{"compound": "Pt5InP", "space_group": "No. 123", "system": "-0.75% (001) biaxial strain", "method": "DFT-PBEsol", "strain normal to the (001) plane [%]": 0.705}
{"compound": "BaCu2PBr", "space_group": "No. 107", "system": "+3% (001) biaxial strain", "method": "DFT-PBE", "remark": "doubtful", "strain normal to the (001) plane [%]": -1.472}
{"compound": "NbNiAl2", "space_group": "No. 119", "system": "+1.5% (001) biaxial strain", "method": "DFT-PBEsol", "strain normal to the (001) plane [%]": -1.741}
{"compound": "Ga4SbAs2P", "space_group": "P-42m", "system": "+3% biaxial strain in the (001) plane", "method": "DFT-PBE", "strain normal to the (001) plane [%]": -2.574}
{"compound": "Co2NiSi6", "space_group": "No. 139", "system": "-2.4% (001) biaxial strain", "method": "DFT-PBE", "strain normal to the (001) plane [%]": 3.080}
{"compound": "Ba2MnVSb4", "space_group": "No. 119", "system": "+3% (001) biaxial strain", "method": "DFT-PBEsol", "remark": "not the ground state", "strain normal to the (001) plane [%]": -3.077}
{"compound": "tungsten triselenide", "space_group": "No. 130", "system": "-1.5% (001) biaxial strain", "method": "r²SCAN+D3(BJ)", "strain normal to the (001) plane [%]": 1.691}
{"compound": "SRO", "space_group": "No. 140", "system": "+1.2% (001) biaxial strain", "method": "DFT-PBE", "strain normal to the (001) plane [%]": -0.929}
{"compound": "In3AsSb2", "space_group": "No. 119", "system": "+0.75% (001) biaxial strain", "method": "DFT-PBEsol", "strain normal to the (001) plane [%]": -0.880}
{"compound": "MoNi", "space_group": "P4/mmm", "system": "-0.8% biaxial strain in the (001) plane", "method": "DFT-r2SCAN", "strain normal to the (001) plane [%]": 1.111}
{"compound": "Mg2SnSiN4", "space_group": "No. 82", "system": "-3% (001) biaxial strain", "method": "DFT-PBEsol", "strain normal to the (001) plane [%]": 3.959}
{"compound": "RuIn3", "space_group": "No. 136", "system": "+1.2% (001) biaxial strain", "method": "DFT-r2SCAN", "strain normal to the (001) plane [%]": -1.357}
{"compound": "V3C2F", "space_group": "P-4m2", "system": "+1.2% biaxial strain in the (001) plane", "method": "DFT-PBE", "strain normal to the (001) plane [%]": -0.877}
{"compound": "SrLaCuO4", "space_group": "No. 107", "system": "+3% (001) biaxial strain", "method": "DFT-r2SCAN", "strain normal to the (001) plane [%]": -2.601}
{"compound": "AgCu11Al4", "space_group": "No. 115", "system": "+1.5% (001) biaxial strain", "method": "DFT-PBE", "strain normal to the (001) plane [%]": -2.418}
{"compound": "HZO", "space_group": "No. 115", "system": "+2% (001) biaxial strain", "method": "DFT-PBE", "strain normal to the (001) plane [%]": -0.725}